At the r2SCAN level, TaMnFe (Amm2) (uniaxially strained by -3% along [100]) shows a density of electronic states g(E) within roughly 0.4 eV on either side of the Fermi level of 0.919 states/eV per atom, a spin polarization near the Fermi level of 21.10 % and a highest spin moment of any atom of 1.954 μ_B.

At the PBEsol level, CSi11 (Cm) shows a density of electronic states g(E) within roughly 0.4 eV on either side of the Fermi level of 0.092 states/eV per atom.

At the rev-vdW-DF2 level, PtSSe (P-3m1) (P-3m1 chemical order, 12% hetero-pairs) shows a density of electronic states g(E) within roughly 0.4 eV on either side of the Fermi level of 0.203 states/eV per atom.

According to rev-vdW-DF2, Sn4Si4C5Ge3 (P3m1) (biaxial ε_∥ = -1.2%, (0001) plane) has a density of electronic states g(E) within roughly 0.4 eV on either side of the Fermi level of 0.155 states/eV per atom, an elastic strain energy of 3.860 meV/atom and a mean biaxial stress (tension positive) of -2.853 GPa.

At the PBEsol level, Ti3W3Ru7 (R3m) (biaxial ε_∥ = +1.2%, (0001) plane) shows a density of electronic states g(E) within roughly 0.4 eV on either side of the Fermi level of 1.207 states/eV per atom, an elastic strain energy of 5.243 meV/atom and a mean biaxial stress (tension positive) of 4.952 GPa.

According to GFN1-xTB (tight binding), TiZr2TaSe8 (C2/m) (biaxial ε_∥ = +0.75%, (100) plane) (remark: doubtful: it relaxed to a cell whose proportions differ from the given one's by over 8%) has a density of electronic states g(E) within roughly 0.4 eV on either side of the Fermi level of 0.746 states/eV per atom, an elastic strain energy of 0.868 meV/atom and a mean biaxial stress (tension positive) of 0.747 GPa.

According to LDA (VWN), FeNi2O4 (Fd-3m) (-0.75% biaxial strain in the (001) plane) (remark: doubtful) has a density of electronic states g(E) within roughly 0.4 eV on either side of the Fermi level of 0.756 states/eV per atom.

According to WC, Ti4GeSi7 (C2) has a density of electronic states g(E) within roughly 0.4 eV on either side of the Fermi level of 0.359 states/eV per atom.

According to PBE, TiMoN2 (P-6) has a density of electronic states g(E) within roughly 0.4 eV on either side of the Fermi level of 0.184 states/eV per atom.

At the PBE+D3(BJ) level, Zr2SeTe3 (P-3m1) shows a density of electronic states g(E) within roughly 0.4 eV on either side of the Fermi level of 0.456 states/eV per atom.

According to r2SCAN, Chevrel-phase LiMo6Se8 (R-3) has a density of electronic states g(E) within roughly 0.4 eV on either side of the Fermi level of 0.528 states/eV per atom.

At the PBE level, Hf2VSnSe8 (P-3m1) (+4.5% shear strain between [11-20] and [1-100]) shows a density of electronic states g(E) within roughly 0.4 eV on either side of the Fermi level of 0.315 states/eV per atom, a spin polarization near the Fermi level of 56.83 % and a highest spin moment of any atom of 1.330 μ_B.